{"compound": "Y4AlSb", "space_group": "F-43m", "method": "r²SCAN", "magnetization M [Bohr magnetons per atom]": 0.11}